DFT results

According to rev-vdW-DF2, the elementary step RhH(PF3)3* + * → RhH(PF3)2* + PF3* on Rh(111) (remark: this method missed its lab check; no saddle was found on the path) has an energy of the proposed path's top above the adsorbed reactant of 0.02 eV.

At the rev-vdW-DF2 level, AlHF(a) → AlF(a) + H(a) on the Ir(111) facet (remark: this method missed its lab check; a bond is so stretched that an adsorbate may be little more than its pieces; no saddle was found on the path) shows an energy of the proposed path's top above the adsorbed reactant of 0.16 eV.

At the RPBE//rev-vdW-DF2 level, the reaction Ru(CH3C(CH)CHC(CH2)CH3)(EtCp)* → Ru(EtCp)* + CH3C(CH)CHC(CH2)CH3* on Ru(10-15) (remark: no saddle, as the path falls straight to the products) shows an energy of the proposed path's top above the adsorbed reactant of 1.51 eV.

According to rev-vdW-DF2, N(CH3)2 loss from MoO(N(CH3)2)* to give MoO* + N(CH3)2* on molybdenum (110) (remark: this method missed its lab check; no saddle, as the path falls straight to the products) has an energy of the proposed path's top above the adsorbed reactant of 0.53 eV.

According to RPBE//rev-vdW-DF2, cleavage of chlorine from surface-bound SiHCl2, with SiHCl and Cl both staying adsorbed, on tetragonal MoSi2(112) terminated by silicon (remark: no saddle, as the path falls straight to the products) has an energy of the proposed path's top above the adsorbed reactant of 0.39 eV.

At the r²SCAN+rVV10//rev-vdW-DF2 level, the conversion of Ta(N(CH3)2) to Ta plus N(CH3)2 (all adsorbed) on an Al3Ta(110) slab terminated by Al atoms (remark: the same calculation in rev-vdW-DF2 missed its lab check; no saddle was found on the path) shows an energy of the proposed path's top above the adsorbed reactant of 0.75 eV.

At the rev-vdW-DF2 level, the elementary step CoI* → Co* + I* on the (110) surface of CoAl with mixed Al/Co termination (remark: this method missed its lab check; the program warned about an electronic state; no saddle, as the path falls straight to the products) shows an energy of the proposed path's top above the adsorbed reactant of 0.14 eV.

At the r²SCAN+rVV10//rev-vdW-DF2 level, the loss of one CH3CH(CH2)CH3 ligand from Al(CH3CH(CH2)CH3)2Br* to form Al(CH3CH(CH2)CH3)Br* and CH3CH(CH2)CH3* on aluminum-terminated Al3Ti(110) (remark: the same calculation in rev-vdW-DF2 missed its lab check; no saddle, as the path falls straight to the products; the top lies below the separated reactants or products) shows an energy of the proposed path's top above the adsorbed reactant of -0.05 eV and an energy of the proposed path's top relative to the gas-phase reactant of -1.59 eV.

At the RPBE//rev-vdW-DF2 level, the reaction TiI* → Ti* + I* on Si-terminated C54-TiSi2(111) precovered with 8.8 Si per nm² (1.36 nm² cell) (remark: no saddle was found on the path) shows an energy of the proposed path's top above the adsorbed reactant of 0.93 eV, an energy of the proposed path's top above the separately adsorbed products of 0.20 eV and an energy of the proposed path's top less that on the clean surface, both relative to the gas of 0.10 eV.